## RhNi2Te6 (P-31m)
PET-OMat-S (machine-learned potential) results
shear modulus (Hill average): 18.61 GPa
Young's modulus (Hill average): 49.44 GPa
elastic constant C11: 105.8 GPa
elastic constant C12: 45.57 GPa
elastic constant C13: 30.00 GPa
elastic constant C33: 49.25 GPa

## GaF3 (R-3m)
GGA-PBEsol results
shear modulus (Hill average): 57.97 GPa
Young's modulus (Hill average): 149.7 GPa
elastic constant C11: 282.9 GPa
elastic constant C12: 37.87 GPa
elastic constant C44: 33.28 GPa
elastic Debye temperature: 538.0 K